DFT results

When Y2NiPt3Al2 (P3m1) is calculated with r²SCAN, the reflectance at 450 nm is 45 %, the reflectance at 550 nm is 51 %, the reflectance at 633 nm is 59 % and the reflectance at 650 nm is 60 %. We ran r²SCAN on LiSn (P2/m) and found that its reflectance at 450 nm is 76 %, its reflectance at 550 nm is 75 %, its reflectance at 633 nm is 73 % and its reflectance at 650 nm is 73 %. We ran r²SCAN on Ba₂Pd₄GeAs₃ (P4̄m2) and found that its reflectance at 450 nm is 23 %, its reflectance at 550 nm is 54 %, its reflectance at 633 nm is 60 % and its reflectance at 650 nm is 61 %. We ran r²SCAN on La5Pt5Au2 (C2/m) and found that its reflectance at 450 nm is 43 %, its reflectance at 550 nm is 41 %, its reflectance at 633 nm is 43 % and its reflectance at 650 nm is 43 %.